Calculated properties

- CaCdNi5Zn5 (P3m1, no. 156): MACE-MPA-0 (machine-learned potential) bulk elastic modulus 88 GPa